DFT results

## CuCoTi<sub>2</sub> in #99
PBEsol results
remark: without LO-TO splitting
maximum zone-center phonon frequency (no LO-TO splitting): 288 1/cm